Computed values

Ba5Ca3Nb9O27 (R3)
functional: r²SCAN
transport spin polarisation P$_t$ (negative for minority spin): 0.0 %

Ba3TlN (Pnma)
functional: r²SCAN
transport spin polarisation P$_t$ (negative for minority spin): 0.0 %
plasma frequency anisotropy ω$_p$,max/ω$_p$,mid: 1.8

Ga$_2$Y$_2$I (P6$_3$/mmc)
functional: r2SCAN+rVV10
transport spin polarisation P$_t$ (negative for minority spin): 0.0 %
rms Fermi velocity: 4.84 10⁵ m/s
smallest principal value of the plasma frequency tensor: 1.47 eV
resistivity scaling figure of merit ρ$_0$ × λ: 26.4 10⁻¹⁶ Ω m²
ρλ figure of merit along the optimum axis: 19.2 10⁻¹⁶ Ω m²
resistivity–mean free path product along the least favorable axis: 108.1 10⁻¹⁶ Ω m²

La2CBr (P63/mmc)
functional: r²SCAN
transport spin polarisation P$_t$ (negative for minority spin): 0.0 %
smallest principal value of the plasma frequency tensor: 0.52 eV
ω$_p$ (maximum over directions): 3.79 eV
resistivity scaling figure of merit ρ$_0$ × λ: 23.7 10⁻¹⁶ Ω m²
ρλ figure of merit along the optimum axis: 16.0 10⁻¹⁶ Ω m²
resistivity–mean free path product along the least favorable axis: 719.6 10⁻¹⁶ Ω m²

BaLaNi3As3O (P4/nmm)
functional: r²SCAN
transport spin polarisation P$_t$ (negative for minority spin): 0.0 %
smallest principal value of the plasma frequency tensor: 0.40 eV
ω$_p$ (maximum over directions): 4.90 eV
resistivity scaling figure of merit ρ$_0$ × λ: 14.6 10⁻¹⁶ Ω m²
ρλ figure of merit along the optimum axis: 9.8 10⁻¹⁶ Ω m²
rms Fermi velocity: 4.64 10⁵ m/s

NbBiS$_2$ (P$\bar{6}$m2)
functional: r2SCAN+rVV10
transport spin polarisation P$_t$ (negative for minority spin): 0.0 %

LiCu2P2 (I4/mmm)
functional: r2SCAN+rVV10
transport spin polarisation P$_t$ (negative for minority spin): 0.0 %

ReAlSi (P4/mmm)
functional: GGA-PBE
transport spin polarisation P$_t$ (negative for minority spin): 0.0 %

Ir$_2$Ba$_3$B$_2$ (I4/mcm)
functional: r²SCAN
transport spin polarisation P$_t$ (negative for minority spin): 0.0 %
smallest principal value of the plasma frequency tensor: 1.53 eV
ω$_p$ (maximum over directions): 2.61 eV
resistivity scaling figure of merit ρ$_0$ × λ: 30.3 10⁻¹⁶ Ω m²
ρλ figure of merit along the optimum axis: 24.4 10⁻¹⁶ Ω m²
resistivity–mean free path product along the least favorable axis: 58.5 10⁻¹⁶ Ω m²

Re$_2$C (P6$_3$/mmc)
functional: GGA-PBEsol
transport spin polarisation P$_t$ (negative for minority spin): 0.0 %
plasma frequency anisotropy ω$_p$,max/ω$_p$,mid: 1.6

HfB12 (Fm-3m)
functional: r²SCAN
transport spin polarisation P$_t$ (negative for minority spin): 0.0 %
smallest principal value of the plasma frequency tensor: 6.79 eV
ω$_p$ (maximum over directions): 6.79 eV
resistivity scaling figure of merit ρ$_0$ × λ: 13.0 10⁻¹⁶ Ω m²
ρλ figure of merit along the optimum axis: 13.0 10⁻¹⁶ Ω m²
resistivity–mean free path product along the least favorable axis: 13.0 10⁻¹⁶ Ω m²

Al$_3$Pd$_5$ (Pbam)
functional: r²SCAN
transport spin polarisation P$_t$ (negative for minority spin): 0.0 %
smallest principal value of the plasma frequency tensor: 3.47 eV
ω$_p$ (maximum over directions): 4.08 eV
resistivity scaling figure of merit ρ$_0$ × λ: 17.6 10⁻¹⁶ Ω m²
ρλ figure of merit along the optimum axis: 15.2 10⁻¹⁶ Ω m²
resistivity–mean free path product along the least favorable axis: 20.5 10⁻¹⁶ Ω m²

RuMoY$_2$B$_4$ (Pmn2$_1$)
functional: GGA-PBE
transport spin polarisation P$_t$ (negative for minority spin): 0.0 %

Mo$_3$BaS$_3$ (P6$_3$/m)
functional: r2SCAN+rVV10
transport spin polarisation P$_t$ (negative for minority spin): 0.0 %
rms Fermi velocity: 4.43 10⁵ m/s
smallest principal value of the plasma frequency tensor: 0.77 eV
resistivity scaling figure of merit ρ$_0$ × λ: 36.7 10⁻¹⁶ Ω m²
ρλ figure of merit along the optimum axis: 14.2 10⁻¹⁶ Ω m²
resistivity–mean free path product along the least favorable axis: 180.8 10⁻¹⁶ Ω m²

Sc3Ir (Pnma)
functional: r²SCAN
transport spin polarisation P$_t$ (negative for minority spin): 0.0 %
smallest principal value of the plasma frequency tensor: 1.65 eV
ω$_p$ (maximum over directions): 1.92 eV
resistivity scaling figure of merit ρ$_0$ × λ: 36.6 10⁻¹⁶ Ω m²
ρλ figure of merit along the optimum axis: 31.7 10⁻¹⁶ Ω m²
resistivity–mean free path product along the least favorable axis: 41.7 10⁻¹⁶ Ω m²

Lu3Y7In6 (P-62m)
functional: r²SCAN
transport spin polarisation P$_t$ (negative for minority spin): -19 %
smallest principal value of the plasma frequency tensor: 1.50 eV
ω$_p$ (maximum over directions): 1.56 eV
resistivity scaling figure of merit ρ$_0$ × λ: 36.0 10⁻¹⁶ Ω m²
ρλ figure of merit along the optimum axis: 35.6 10⁻¹⁶ Ω m²
resistivity–mean free path product along the least favorable axis: 36.8 10⁻¹⁶ Ω m²